At the PBEsol on r2SCAN+rVV10 geometries level, a (001)-stacked superlattice of MgO and CaO, both in the sodium chloride structure (P4/nmm phase, stress-free 2/2 cation-layer sequence, a ≤ b along the pseudocubic axes) (remark: not checked against measurements) shows a site-averaged aa component of the Mg Born effective charge tensor of 2.07 e, an average Born effective charge of Mg along the b axis of 2.07 e, a site-averaged BEC of Mg along c of 2.07 e, a site-averaged aa component of the Ca Born effective charge tensor of 2.39 e, an average Born effective charge of Ca along the b axis of 2.39 e and a site-averaged BEC of Ca along c of 2.24 e. At the PBEsol on r2SCAN+rVV10 geometries level, MgO (halite structure) (epitaxial (111) film, -1% in-plane biaxial strain, R3̄m symmetry, axes apc ≤ bpc ≤ cpc) (remark: not checked against measurements) shows a site-averaged aa component of the Mg Born effective charge tensor of 1.96 e, an average Born effective charge of Mg along the b axis of 1.96 e, a site-averaged BEC of Mg along c of 1.96 e, a site-averaged aa component of the O Born effective charge tensor of -1.96 e, an average Born effective charge of O along the b axis of -1.96 e and a site-averaged BEC of O along c of -1.96 e.